Computed values

We ran DFT-HSE06 on RuAsSe (space group P21/c) and found that its mean electron mass is 1.48 m_e.